First-principles data

tetragonal dicesium disulfide (space group P4₁2₁2) by r2SCAN+rVV10 -> computed E_gap 2.4 eV